| compound | case | method | remark | result |
|---|---|---|---|---|
| an adlayer of OH on Ru/Si-terminated CsCl-type RuSi(110) | 0.97 nm² cell | optB88-vdW//rev-vdW-DF2 | not checked against measurements; the surface itself rearranges | mean formation energy per adsorbate (14.4 per nm², against H2O(g) and H2(g)) -0.45 eV |
| N/Rh(211) adlayer system with atomic N | supercell area of 1.07 nm² | optB88-vdW//rev-vdW-DF2 | the surface itself rearranges; at best metastable in rev-vdW-DF2 | mean formation energy per adsorbate (16.9 per nm², against N2(g)) 0.61 eV |
| surface-bound SiCl on the (111) facet of iridium | supercell area of 1.03 nm² | r²SCAN+rVV10//rev-vdW-DF2 | at best metastable in rev-vdW-DF2 | mean formation energy per adsorbate (10.7 per nm², against SiH4(g), HCl(g) and H2(g)) -2.37 eV |
| an adlayer of acac on Mo(111) | 1.2 nm² cell, acac: acetylacetonate | RPBE//rev-vdW-DF2 | not checked against measurements | mean formation energy per adsorbate (0.8 per nm², against CH4(g), H2O(g) and H2(g)) 4.97 eV; mean formation energy per adsorbate (1.7 per nm², against CH4(g), H2O(g) and H2(g)) 4.94 eV; mean formation energy per adsorbate (2.5 per nm², against CH4(g), H2O(g) and H2(g)) 5.11 eV; mean formation energy per adsorbate (3.3 per nm², against CH4(g), H2O(g) and H2(g)) 5.74 eV; mean formation energy per adsorbate (4.2 per nm², against CH4(g), H2O(g) and H2(g)) 6.18 eV |